the gas-phase dissociation Hf(OMe)4(SMe2) → Hf(OMe)3(SMe2) + OCH3 was studied in PBE0-D3(BJ)//ωB97X-D3(BJ) (remark: not checked against measurements), where its BDE(0 K) equals 4.85 eV.
Within ωB97M-V/SMD//B3LYP-D4, the aqueous reaction HOCl + H16Si10 (SMILES [SiH2]1[SiH]2[SiH2][SiH]3[SiH2][SiH]1[SiH2][SiH]([SiH2]2)[SiH2]3) → HCl + H16OSi10 (SMILES O1[SiH2][SiH]2[SiH2][SiH]3[SiH2][SiH]1[SiH2][SiH]([SiH2]2)[SiH2]3) (undissociated molecules at 1 mol/L in pure water, no explicit solvent) (remark: checked against only a few measurements) is found to have a Gibbs free energy change for the reaction at 25 °C of -378.6 kJ/mol and a reaction electronic energy of -382.5 kJ/mol.
An unsupported nanowire of diameter 2.41 nm with its axis along [111], made of aluminum (Fm-3m) (temperature 300 K, axial current flow, 199 atoms in the 1D unit cell) was studied in PBEsol on rescaled r2SCAN geometries (remark: not checked against measurements; the k-mesh may miscount a channel), where its G_ball equals 32.1 G₀, its ballistic conductance per unit area equals 0.536 ×10¹⁵ S/m², its bulk-normalized ballistic conductance per area equals 0.363 and its ratio of electrical conductivity to that of the bulk for a common constant relaxation time equals 0.209.
the reaction Mo((CH3)3CN)2Cl2* → Mo((CH3)3CN)2Cl* + Cl* on Mo(110) precovered with 9.1 NH per nm² (cell cross-section 1.75 nm^2) was studied in rev-vdW-DF2 (remark: this method missed its lab check on clean surfaces' barriers; the layer rearranges into a higher form than its reference, and a lower one may exist; the layer has a lower arrangement that the search missed; the barrier may be far too high, as the path may not begin at the reactant's lowest pose; no saddle was found on the path), where its activation energy along the proposed path, from the adsorbed reactant equals 0.31 eV.
Within HSE06 ΔSCF on r2SCAN+rVV10 geometries, a Cl atom (in Cl2Ga; bonded to Ga) of the adsorbed product of the step O-H* + GaCl3 → O-GaCl2* + HCl on hydroxylated (0001) slab of wurtzite ZnO (bridging OH: 5.6 nm⁻²) (surface concentration Γ = 0.92 nm⁻²) (remark: its lab check passed, but had no case like this; the slab has an unscreened polarization field; the slab's own field lowers the top's lines by roughly 0.2 eV against the substrate's; the product may have lower forms) is found to have an E_B(Cl 2p3/2) (adsorbate-free surface E_vac = 0, calibrated to one experimental line) of 202.49 eV.
Within HSE, H interstitial near the interfaces of HfO2 on SiO2 on Si(110) (d = 6.5 Å into Si from interface 1, upper SiO2/Si(110) face, 2-fold Si coordination for q = +1, 1-fold for q = -1) (remark: one site in one model; a metastable level; this method missed its lab check) is found to have a trap energy E_T − E_V for the +1/0 transition, referenced to the Si valence band of 0.99 eV, a thermodynamic transition level (+1/0), energy below the conduction band minimum of Si of 0.14 eV, a (+1/0) charge transition level above the a-SiO2 VBM of 4.54 eV, a separation between the amorphous SiO2 conduction-band edge and the +1/0 trap level, E_C − E_t of 2.93 eV, a (+1/0) charge transition level above the a-HfO2 VBM of 3.86 eV and a separation between the amorphous HfO2 conduction-band edge and the +1/0 trap level, E_C − E_t of 1.70 eV.
Within DD-RSH-CAM, Cu on Mg's site in MgZnSe2 (P-4m2) (an ordered alloy) (remark: a charge may not be stable; this method missed its lab check) is found to have a most positive stable charge state of 2 e.
Within rev-vdW-DF2, the band of the torsion of CH3 bonded to N (one mode per cell) at the reacting site after the step SiMe3(NMe2) → SiMe3* + NMe2* on bare GaAs(110) (1.4 nm² cell) (remark: not checked against measurements; the product may have lower forms) is found to have a per-cell infrared absorption intensity for light polarized normal to the surface of 0.4 km/mol.
Ca on C's site in C (Fd-3m) (neutral, 1e20 defects/cm³) was studied in HSE06 (partly with r2SCAN force constants) + T-matrix and Boltzmann transport (remark: the same calculation in r2SCAN missed its lab check; rough, as its electronic state depends on the k-points), where its average inverse relaxation time for phonon-defect scattering at 4 THz equals 1.5 ns⁻¹, its average inverse relaxation time for phonon-defect scattering at 6 THz equals 69 ns⁻¹, its average inverse relaxation time for phonon-defect scattering at 8 THz equals 190 ns⁻¹, its average inverse relaxation time for phonon-defect scattering at 12 THz equals 160 ns⁻¹, its average inverse relaxation time for phonon-defect scattering at 16 THz equals 160 ns⁻¹ and its average inverse relaxation time for phonon-defect scattering at 24 THz equals 140 ns⁻¹.
Within r²SCAN, argon at an interstitial site in c-boron arsenide is found to have a Bader charge of the Ar atom in charge state +1 of -0.17 e and a Bader charge of the Ar atom in charge state 0 of -0.20 e.
O interstitial in low-density amorphous InGaZnO4 (5.53 g/cm³) (where the defect of charge 0 is a peroxide species, first O coordinated to Ga at 1.87 Å and Zn at 1.95 Å, second to Zn at 1.96 and 2.19 Å, E_F at the bottom of the conduction band, with respect to 1/2 O2) was studied in r²SCAN (remark: a learned potential made the glass; not checked against measurements, and a related check on crystals missed; one site in one model), where its formation energy at charge -2 equals -1.84 eV.
Within collision theory for hard spheres 5 Å across, the insertion channel of the gas-phase GeH2 + TiCl4 reaction leading to Ti(GeH2Cl)Cl3 (remark: not checked against measurements; no saddle was found, and the real rate may be far lower; may be far slower at low pressure) is found to have a log10 rate constant (upper bound, cm3 molecule-1 s-1, 100 °C, high-P limit) of -9.5, a log10 rate constant (upper bound, cm3 molecule-1 s-1, 200 °C, high-P limit) of -9.5, a log10 rate constant (upper bound, cm3 molecule-1 s-1, 300 °C, high-P limit) of -9.4 and a log10 rate constant (upper bound, cm3 molecule-1 s-1, 400 °C, high-P limit) of -9.4.
Within PBEsol + Landauer transport, P substituting for Cu at the Σ5 (310)[001] symmetric tilt grain boundary in θ-CuAl2 (GB solute coverage = 1.1 atoms nm⁻²) (remark: the same calculation in r2SCAN missed its lab check on pure metals' clean boundaries; may include another fault beside the boundary; may not be converged) is found to have a solute-induced increase in specific grain boundary resistance of 0.14 fΩ m², a specific resistance (resistance × area) of 0.587 fΩ m², a R̄ of 36.0 % and a Landauer conductance divided by cross-sectional area of 0.6126 ×10¹⁵ S/m².
Within r2SCAN+rVV10, layered hexagonal (held flat) AlN with Ca on 8.33% of the cation sites and Ti on 8.33% of the cation sites (clamped to the wurtzite phase's (0001) plane at +3% biaxial strain, one quasi-random Al40Ca4Ti4N48 cell) (remark: not checked against measurements) is found to have a cell parameter a of 3.275 angstrom and a lattice constant c of 4.332 angstrom.
the reaction PtCl2(CO)2* + H* → PtCl(CO)2* + HCl* on Si-terminated PtSi(011) (axes b < a < c) precovered with 2.5 H per nm² (1.58 nm² cell) was studied in rev-vdW-DF2 (remark: the barrier may be too high, as the path starts above the reactants' lowest state), where its Pt-Cl bond length in the transition state (breaking bond) equals 2.77 angstrom, its Cl-H bond length in the transition state (forming bond) equals 1.77 angstrom, its magnitude of the imaginary frequency at the transition state in the rigid-slab approximation equals 67 1/cm, its net Bader charge on the adsorbate in the activated complex equals -1.20 e and its ΔZPE‡ (forward) equals -0.07 eV.
In2O3 (Ia-3) with I on 2.08% of the O sites (9.5×10²⁰ cm⁻³) (periodic array of neutral dopants, at the undoped r2SCAN lattice, no spin-orbit coupling) was studied in HSE06 on r2SCAN geometries (remark: this method missed its lab check), where its computed Δ(E_C − E_V) of the pristine host with the same density n of jellium-compensated electrons equals -0.108 eV, its optical band gap widening (undoped host, same electron concentration, jellium background) equals 1.134 eV, its Drude effective mass of the pure host with as many conduction electrons on a homogeneous positive background equals 0.368 m₀ and its unscreened Drude plasma energy with the dopants replaced by jellium at the same free-electron density equals 1.89 eV.
Scandium on the indium site in Al3InP4 (P-43m) (ordered alloy) was studied in HSE, where its single stable charge state of the dopant equals 0.00 e.
the reaction Ir(hfac)(CO)2* → Ir(CO)2* + hfac* on Ir(111) precovered with 5.6 NH per nm² (1.61 nm² cell, hfac: hexafluoroacetylacetonate) was studied in rev-vdW-DF2 (remark: the layer has a lower arrangement that the search missed; the barrier may be too high, as the path starts above the reactants' lowest state; counts from the reactant's rearranged layer; the top may be too high, as its layer is in a higher form than the reactant's; the search may have missed a lower arrangement of the layer), where its Ir-O bond length in the transition state (breaking bond) equals 2.76 angstrom, its magnitude of the imaginary frequency at the transition state in the rigid-slab approximation equals 53 1/cm, its net Bader charge on the adsorbate in the activated complex equals -1.47 e and its ΔZPE‡ (forward) equals -0.08 eV.
Within optB86b-vdW on r2SCAN geometries, Zn migration by the vacancy mechanism in Ru2Al3 (I4/mmm) (on Al's site, paired with a vacancy of Al) (remark: the same calculation in r2SCAN missed its lab check; an upper bound) is found to have an activation energy of diffusion at a fixed vacancy concentration of 0.80 eV.
Cadmium on the gallium site next to a gallium vacancy in wurtzite gallium nitride (P6_3mc) (overall spin moment 3 μB when the defect charge is -1, 2 μB when it is -2) was studied in HISS (remark: the spin is unsure; the pair isn't bound at some charges; such values missed their lab check), where its structural relaxation energy of the q = -1 state from the atomic positions of the q = -2 state equals 0.69 eV, its mean number of phonons emitted (Huang–Rhys factor) on relaxing in charge state -1 from the charge -2 geometry equals 16, its effective phonon energy at charge -1, -1/-2 configuration coordinate equals 37 meV, its structural relaxation energy of the q = -2 state from the atomic positions of the q = -1 state equals 0.73 eV, its mean number of phonons emitted (Huang–Rhys factor) on relaxing in charge state -2 from the charge -1 geometry equals 16 and its effective phonon energy at charge -2, -1/-2 configuration coordinate equals 39 meV.
Within optB86b-vdW on r2SCAN geometries, potassium on the niobium site in Nb4N3 (I4/mmm) (most favorable crystallographically distinct site) (remark: not checked against measurements) is found to have a K impurity formation energy, referenced to bulk K and bulk Nb of 4.09 eV.
W substituting for Ru at the Σ7 (321)[-111] symmetric tilt grain boundary in CsCl-type RuAl (substituting for Ru 2.7 Å from the boundary plane, one solute atom per 1.00 nm²) was studied in r²SCAN (remark: not checked against measurements), where its solute binding energy relative to a substitutional site in bulk RuAl, negative if bound equals -0.33 eV.
An O atom (neighbours In at 2.06 Å (which has 5 O), In at 2.15 Å (6 O), In at 2.28 Å (6 O), In at 2.42 Å (6 O)) in In-Ga-O in the amorphous phase (In:Ga at. ratio 2:1) (quenched sample no. 8, free of defects, convolved with a 1 eV broadening function, energies calibrated on the observed peak of ZnO) was studied in r2SCAN with half a core hole (remark: such values missed their lab check; a learned potential made the glass), where its O K-edge absorption onset at a cross section of 0.25 Mb equals 531.42 eV, its absorption-weighted mean photon energy ⟨E⟩ at the O K edge from 528 to 548 eV equals 538.10 eV, its oxygen K-edge absorption peak energy (1st of 4 peaks) equals 533.3 eV, its O K-edge absorption peak energy (2nd of 4 peaks) equals 535.5 eV, its O K-edge XANES peak position (peak 3 of 4) equals 538.8 eV and its position of the 4th of 4 absorption peaks at the O K edge equals 541.0 eV.
Within r2SCAN+rVV10, the reaction Si(SiH3)4(g) → Si(SiH3)3* + SiH3* (dissociative adsorption; the two halves go to facing atoms of two dimer rows) at whichever two nearby dimer atoms give the lowest path (bare Ge and bare Ge) on clean Ge(001)-2×1 (2.56 nm² cell) is found to have a ZPE contribution to the surface reaction barrier E_a, referenced to the adsorbed reactant of -0.04 eV, a zero-point energy correction to the transition-state energy relative to the separated reactants of -0.05 eV, a ZPE shift of the initial-state adsorption energy (before reaction) of 0.00 eV and a ΔZPE of reaction (separated reactants → product) of 0.02 eV.
Within RPBE on r2SCAN+rVV10 geometries, a wurtzite AlN(0001) capacitor with short-circuited Pt(111) electrodes (8 cation planes thick, fcc Pt strained to fit the film, abrupt single-domain model, with 1/3 N removed and 1/3 O added for each outermost cation at its top interface, polarized away from the top interface) (remark: not checked against measurements; an electrode reconstructed; an electrode reconstructed in the reference capacitor) is found to have a change in the top electron barrier on going from the stoichiometric to the off-stoichiometric interface of -0.09 eV.
An O atom (neighbours Zn at 1.93 Å (which has 4 O), Zn at 1.97 Å (4 O), Zn at 1.98 Å (4 O), Zn at 2.04 Å (4 O)) in In-Zn-O in the amorphous phase (In:Zn at. ratio 1:5) (quenched sample no. 3, free of defects, convolved with a 1 eV broadening function, energies calibrated on the observed peak of ZnO) was studied in r2SCAN with a full core hole (remark: not checked against measurements; a learned potential made the glass), where its oxygen K-edge photoabsorption cross section at peak 1 of 3 equals 0.92 Mb, its σ_peak (O K-edge, 2nd of 3 peaks) equals 0.96 Mb and its oxygen K-edge X-ray absorption cross section at peak 3 of 3 equals 0.97 Mb.
Within r²SCAN, hydrogen at an interstitial site in boron nitride (F-43m) (charge 0, C3v symmetry, local vibrational mode: the only one, mainly a stretch of N-H) (remark: rough, as the stretch pulls hard on its neighbours) is found to have an ω_harm of 2741 1/cm, a harmonic vibrational frequency (96-site supercell, single k-point) of 2800 1/cm, an ω_harm (defect H → D) of 1981 1/cm and a harmonic wavenumber after ¹⁴N → ¹⁵N isotope substitution at an N site 1.06 Å from the defect H atom of 2738 1/cm.
A random distribution of P on the Al sublattice of nickel monoaluminide (Pm-3m) (2.8 defects per 100 lattice sites, i.e. 6% of the Al sublattice, static lattice, directionally averaged) was studied in PBEsol + Kubo-Greenwood, where its residual resistivity ρ_0 equals 7.2 μΩ·cm and its specific residual resistivity of the defects ρ_0/c equals 2.5 μΩ cm per % of sites.
Within HSE06 ΔSCF on r2SCAN geometries, beryllium on the silicon site next to sulfur on the carbon site in 4H-silicon carbide (P6_3mc) (4H polytype, charge 0, on the C site with 4 Si at 1.89 Å and the Si site with 4 C at 1.89 to 1.90 Å, atom: S with 1 Be at 2.12 Å and 3 Si at 2.16 to 2.17 Å, part of the defect) (remark: such values missed their lab check, which had only other elements) is found to have a S 2p BE shift referenced to the sulfur-on-carbon defect with charge +2 of -1.34 eV.
Within PW6B95-D3(BJ)//ωB97X-D3(BJ), the gas-phase oxidative addition MoHCp(CO)2 + HCl → MoH2CpCl(CO)2 (remark: the same calculation in ωB97M-V missed its lab check on transition metals' reaction enthalpies) is found to have a ΔH_r(T = 298 K) of -120.0 kJ/mol.
Zinc on the aluminum site in Al4Sb3As (P-43m) (ordered alloy) was studied in r2SCAN+rVV10 with HSE06 band edges (remark: this method missed its lab check), where its most positive stable charge state equals 0.00 e and its lowest stable charge state q equals -1 e.
Bismuth on the boron site in zirconium diboride (P6/mmm) (element-rich limits at μ_i = μ_i(pure element) or where a vacancy formation energy reaches zero, other compounds neglected) was studied in RPBE on r2SCAN geometries (remark: not checked against measurements; may not be converged with the cell's size), where its dissolution energy of Bi from bulk Bi (Zr-rich) equals 8.43 eV and its dissolution energy of Bi from bulk Bi (B-rich) equals 9.92 eV.